Calculated properties

With DFT-PBEsol, we obtain for D022 TiAl₃ a resistivity–mean free path product in the basal plane of 14.01 10⁻¹⁶ Ω m² and a ρ0λ along c of 14.76 10⁻¹⁶ Ω m².
Calculations on α-Ti (space group P6₃/mmc) (ε_biax = -0.8% in the (0001) plane) with DFT-PBEsol yield a resistivity–mean free path product in the basal plane of 12.55 10⁻¹⁶ Ω m², a ρ0λ along c of 9.565 10⁻¹⁶ Ω m², a total energy per atom referenced to zero strain of 1.369 meV per atom and a mean in-plane normal stress in the tension-positive convention of -1.584 GPa.
With DFT-PBEsol, we obtain for AuAg₂Cd (space group P3̄m1) (lattice fixed to that of AuAg₂In) a resistivity–mean free path product in the basal plane of 10.69 10⁻¹⁶ Ω m² and a ρ0λ along c of 10.64 10⁻¹⁶ Ω m².
With DFT-PBEsol, we obtain for Hf₂Pd (space group I4/mmm) (biaxially strained by +1% in the (001) plane, cell otherwise fixed) a resistivity–mean free path product in the basal plane of 12.19 10⁻¹⁶ Ω m², a ρ0λ along c of 12.60 10⁻¹⁶ Ω m², a total energy per atom referenced to zero strain of 3.833 meV per atom and a mean in-plane normal stress in the tension-positive convention of 3.256 GPa.
With DFT-PBEsol, we obtain for WC-type MoC a resistivity–mean free path product in the basal plane of 15.17 10⁻¹⁶ Ω m² and a ρ0λ along c of 18.43 10⁻¹⁶ Ω m².
With DFT (r2SCAN), we obtain for CoCuAl₃ (space group P3m1) a resistivity–mean free path product in the basal plane of 13.21 10⁻¹⁶ Ω m², a ρ0λ along c of 24.84 10⁻¹⁶ Ω m², a Poisson's ratio (Voigt–Reuss–Hill average) of 0.221, a polycrystalline longitudinal sound velocity of 7.317 km/s, a transverse sound velocity vt of the polycrystalline aggregate of 4.381 km/s and a ΘD (elastic) of 600.8 K.
With DFT (r2SCAN), we obtain for nickeline (NiAs) (space group P63/mmc) (at 15 GPa) a resistivity–mean free path product in the basal plane of 9.059 10⁻¹⁶ Ω m² and a ρ0λ along c of 7.753 10⁻¹⁶ Ω m².
Calculations on LiPt₅ (space group P6/mmm) with DFT-PBEsol yield a resistivity–mean free path product in the basal plane of 11.18 10⁻¹⁶ Ω m², a ρ0λ along c of 8.971 10⁻¹⁶ Ω m², a Poisson's ratio (Voigt–Reuss–Hill average) of 0.317, a polycrystalline longitudinal sound velocity of 4.292 km/s, a transverse sound velocity vt of the polycrystalline aggregate of 2.222 km/s and a ΘD (elastic) of 286.6 K.
With DFT-PBEsol, we obtain for Al (biaxially strained by +1.6% in the (111) plane, cell otherwise fixed) a resistivity–mean free path product in the basal plane of 4.929 10⁻¹⁶ Ω m², a ρ0λ along c of 5.043 10⁻¹⁶ Ω m², a total energy per atom referenced to zero strain of 4.537 meV per atom and a mean in-plane normal stress in the tension-positive convention of 2.775 GPa.
Calculations on NaAu₂ (space group P6/mmm) with DFT-PBEsol yield a resistivity–mean free path product in the basal plane of 13.51 10⁻¹⁶ Ω m² and a ρ0λ along c of 9.091 10⁻¹⁶ Ω m².
With DFT (r2SCAN), we obtain for Rb (space group Im3̄m) (ε_biax = -0.8% in the (001) plane) a resistivity–mean free path product in the basal plane of 26.55 10⁻¹⁶ Ω m² and a ρ0λ along c of 26.56 10⁻¹⁶ Ω m².
With DFT-PBEsol, we obtain for HfZrCN (space group P3m1) (lattice fixed to that of HfNbCN) a resistivity–mean free path product in the basal plane of 20.40 10⁻¹⁶ Ω m² and a ρ0λ along c of 7.682 10⁻¹⁶ Ω m².
Calculations on NbPt (space group P63/mmc) with DFT-PBEsol yield a resistivity–mean free path product in the basal plane of 8.009 10⁻¹⁶ Ω m² and a ρ0λ along c of 9.806 10⁻¹⁶ Ω m².
With DFT (r2SCAN), we obtain for Ti₂CN (space group R3̄m) a resistivity–mean free path product in the basal plane of 8.481 10⁻¹⁶ Ω m² and a ρ0λ along c of 9.184 10⁻¹⁶ Ω m².
With DFT (r2SCAN), we obtain for TiN (+2.4% strain along [111], no Poisson relaxation) a resistivity–mean free path product in the basal plane of 5.970 10⁻¹⁶ Ω m², a ρ0λ along c of 6.380 10⁻¹⁶ Ω m², a total energy per atom referenced to zero strain of 8.733 meV per atom and a uniaxial stress (tension positive) of 12.14 GPa.
Calculations on hexagonal WC (space group P6̄m2) (ε_biax = +1% in the (0001) plane) with DFT-PBEsol yield a resistivity–mean free path product in the basal plane of 22.07 10⁻¹⁶ Ω m², a ρ0λ along c of 30.20 10⁻¹⁶ Ω m², a total energy per atom referenced to zero strain of 5.821 meV per atom and a mean in-plane normal stress in the tension-positive convention of 8.814 GPa.
Calculations on SnSb (space group I4mm) with DFT-PBE yield a resistivity–mean free path product in the basal plane of 9.802 10⁻¹⁶ Ω m² and a ρ0λ along c of 61.44 10⁻¹⁶ Ω m².
Calculations on AgAl (space group I4₁/amd) with DFT-PBEsol yield a resistivity–mean free path product in the basal plane of 8.110 10⁻¹⁶ Ω m² and a ρ0λ along c of 9.436 10⁻¹⁶ Ω m².
Calculations on HfF₂ (space group I4/mmm) with DFT (r2SCAN) yield a resistivity–mean free path product in the basal plane of 25.14 10⁻¹⁶ Ω m² and a ρ0λ along c of 5.243 10⁻¹⁶ Ω m².
With DFT (r2SCAN), we obtain for LaGa₂ (space group P6/mmm) a resistivity–mean free path product in the basal plane of 16.82 10⁻¹⁶ Ω m² and a ρ0λ along c of 24.48 10⁻¹⁶ Ω m².
Calculations on bct In (biaxially strained by +1.5% in the (001) plane, cell otherwise fixed) with AM05 yield a resistivity–mean free path product in the basal plane of 7.181 10⁻¹⁶ Ω m², a ρ0λ along c of 7.686 10⁻¹⁶ Ω m², a total energy per atom referenced to zero strain of 2.976 meV per atom and a mean in-plane normal stress in the tension-positive convention of 1.224 GPa.
Calculations on D022-TiGa3 (space group I4/mmm) (-0.5% biaxial strain in the (001) plane) with DFT-PBEsol yield a resistivity–mean free path product in the basal plane of 13.92 10⁻¹⁶ Ω m², a ρ0λ along c of 15.80 10⁻¹⁶ Ω m², a total energy per atom referenced to zero strain of 0.606 meV per atom and a mean in-plane normal stress in the tension-positive convention of -1.410 GPa.
With DFT-PBEsol, we obtain for PtAl₂ (space group P3̄m1) a resistivity–mean free path product in the basal plane of 11.77 10⁻¹⁶ Ω m² and a ρ0λ along c of 9.060 10⁻¹⁶ Ω m².
With DFT (r2SCAN), we obtain for fcc Ir (space group Fm-3m) (+1.5% biaxial strain in the (001) plane) a resistivity–mean free path product in the basal plane of 3.709 10⁻¹⁶ Ω m², a ρ0λ along c of 3.947 10⁻¹⁶ Ω m², a total energy per atom referenced to zero strain of 12.62 meV per atom and a mean in-plane normal stress in the tension-positive convention of 9.348 GPa.
Calculations on Ba₂N (space group R3̄m) with DFT (r2SCAN) yield a resistivity–mean free path product in the basal plane of 26.77 10⁻¹⁶ Ω m² and a ρ0λ along c of 192.6 10⁻¹⁶ Ω m².
Calculations on hcp Mg (space group P6₃/mmc) (biaxially strained by +1.5% in the (0001) plane, cell otherwise fixed) with PBE+D3 yield a resistivity–mean free path product in the basal plane of 9.801 10⁻¹⁶ Ω m², a ρ0λ along c of 9.118 10⁻¹⁶ Ω m², a total energy per atom referenced to zero strain of 2.780 meV per atom and a mean in-plane normal stress in the tension-positive convention of 1.273 GPa.
With DFT-PBEsol, we obtain for Pt₂GeSi (space group P4/mmm) (lattice fixed to that of Ru₂GeSi) a resistivity–mean free path product in the basal plane of 8.150 10⁻¹⁶ Ω m² and a ρ0λ along c of 9.449 10⁻¹⁶ Ω m².
Calculations on tetragonal TiH₂ (at 5 GPa) with DFT-PBE yield a resistivity–mean free path product in the basal plane of 16.20 10⁻¹⁶ Ω m² and a ρ0λ along c of 14.12 10⁻¹⁶ Ω m².
Calculations on TiVC2 (space group P4/mmm) (on the lattice of TiNbC2) with DFT-PBEsol yield a resistivity–mean free path product in the basal plane of 11.13 10⁻¹⁶ Ω m² and a ρ0λ along c of 8.647 10⁻¹⁶ Ω m².
Calculations on InCu2Sb (space group P-6m2) with DFT (r2SCAN) yield a resistivity–mean free path product in the basal plane of 10.66 10⁻¹⁶ Ω m² and a ρ0λ along c of 15.24 10⁻¹⁶ Ω m².
Calculations on B2 CoAl (space group Pm3̄m) with DFT (r2SCAN) yield a resistivity–mean free path product in the basal plane of 19.55 10⁻¹⁶ Ω m² and a ρ0λ along c of 19.33 10⁻¹⁶ Ω m².
With DFT (r2SCAN), we obtain for TaWGe₄ (space group P4/mmm) a resistivity–mean free path product in the basal plane of 15.86 10⁻¹⁶ Ω m², a ρ0λ along c of 44.06 10⁻¹⁶ Ω m², a Poisson's ratio (Voigt–Reuss–Hill average) of 0.180, a polycrystalline longitudinal sound velocity of 5.610 km/s, a transverse sound velocity vt of the polycrystalline aggregate of 3.505 km/s and a ΘD (elastic) of 460.6 K.